We ran r2SCAN+rVV10 on Ca2Pt2Zn in Immm and found that its shear modulus is 39 GPa and its E is 102 GPa.
We ran r2SCAN+rVV10 on Bi2InSe4 in No. 166 and found that its shear modulus is 13 GPa and its E is 34 GPa.